Computed values

NbTa$_4$PtAl$_2$ (Pm) (lattice parameters set to NbMo$_4$PtAl$_2$ values) was studied in HSEsol+SOC, where its calculated E$_{gap}$ equals 0.00 eV.